1. LaYAl2O6 [P4/mmm, #123]: LAK (remark: doubtful) orientationally averaged effective hole mass (harmonic average) 0.882 m0
2. Mg2BiVN4 [I-4m2, #119]: SCAN total density of states (TDOS) at EF 0.274 states/eV per atom, spin polarization around the Fermi energy 62.86 %, maximum local spin moment 1.427 μ_B
3. Si4CGe3 [Amm2], -1% uniaxial strain along [010]: DFT-PBEsol lattice parameter a 3.687 Å, length of lattice vector b 7.443 Å, c 10.61 Å, ρ_calc 3.905 g/cm^3, mean nearest-neighbour distance 2.197 Å, shortest bond length from C to its first coordination sphere 2.088 Å
4. BaZnVO4 [I4mm], at 10 GPa: DFT (LDA) relative volume change -8.435 %